Simulation summary

SrZrO3 (strontium zirconate) (C2/c, #15) / r2SCAN+D3(BJ) / ΔEf -3.5 eV/atom; vs experiment: SrZrO3 (Pnma): formation enthalpy -422.6 kcal/mol (298 K)
Sr2TiAlO6 (Fm-3m, #225), La-on-Sr substitution, 1-in-8 replacement / DFT-PBEsol / substitution energy E_sub -3.4 eV